Calculated properties

| Crystal | Case | Method | Remark | Pd-F distance at the transition state (a bond that the reaction forms) [Å] | Pd-F distance at the transition state (a bond that the reaction breaks, shorter of two) [Å] | Pd-F distance at the transition state (a bond that the reaction breaks, longer of two) [Å] | Lower bound on the transition state's imaginary frequency [cm-1] |
|---|---|---|---|---|---|---|---|
| Pd(111) with 1.0 F per nm² on its terrace | etch step *PdF + *F → PdF2(g) (the Pd is an adatom, and takes F from the terrace), 1.05 nm² cell | r2SCAN+rVV10 | r2SCAN+rVV10's magnetism here may be an artefact; the saddle may be that of another motion | 2.93 | 2.26 | 2.43 | 81 |